DFT results

Crystal, System, Functional, Remark, Result
alpha-cristobalite SiO2 (101) surface carrying 4.9 × 10¹⁴ single silanols/cm², "band of the Si-O stretch of O bonded to Hf and Si (mixed with the Hf-O stretch of O bonded to Hf and Si; one mode per cell) at the reacting site after the step O-H* + HfCp2Cl2 → O-Hf(C5H5)2Cl* + HCl, cell area 1.6 nm²", rev-vdW-DF2, not checked against measurements; the product may have lower forms, IIR per cell (E ⊥ surface) 490 km/mol
p(2×2) asymmetric-dimer phase of bare Si(100), "band of the umbrella of CH3 bonded to C (mixed with the wag of CH2 bonded to C and N; 5 modes per cell) at the reacting site after the step Hf(NEtMe)4 → Hf(NEtMe)3* + NEtMe*, cell area 1.2 nm²", rev-vdW-DF2, not checked against measurements; the product may have lower forms, IIR per cell (E ⊥ surface) 12 km/mol
β-Si3N4(0001) with 6.0 NH2 and 6.0 NH per nm², "band of the symmetric N-H stretch of hydrogen-bonded NH2 bonded to Si (one mode per cell) at the reacting site after the step N-H* + Ru(EtCp)(dmpd) → N-Ru(EtCp)* + Hdmpd (dmpd = 2,4-dimethylpentadienyl), 1.5 nm² cell", r²SCAN+rVV10, not checked against measurements; the product may have lower forms, IIR per cell (E ⊥ surface) 25 km/mol
amorphous InGaZnO4 with a surface OH density of 6.9 nm⁻², "band of the symmetric C-H stretch of CH2 bonded to C and O (3 modes per cell) at the reacting site after the step O-H* + Si(OEt)4 → O-Si(OEt)3* + EtOH, cell area 1.2 nm²", GGA-PBEsol, "not checked against measurements; one small patch, and a learned potential made the glass; the product may have lower forms", IIR per cell (E ⊥ surface) 27 km/mol
clean Ru(0001), "band of the rock of CH2 bonded to C and three Ru (one mode per cell) at the reacting site after the step ZnEt2 → ZnEt* + Et*, cell area 1.0 nm²", r²SCAN+rVV10, not checked against measurements; the product may have lower forms, IIR per cell (E ⊥ surface) 0.0 km/mol
"aminated monoclinic HfO2(001), with 3.8 bridging NH2 and 3.8 bridging OH per nm²", "band of the bend of OH bonded to two Hf (the higher in wavenumber of 2 such; 3 modes per cell) at the reacting site before the step N-H* + HfCl4 → N-HfCl3* + HCl, 1.1 nm² cell", GGA-PBEsol, "not checked against measurements; rough, from few k-points", sum of the two in-plane components of the infrared intensity per cell 420 km/mol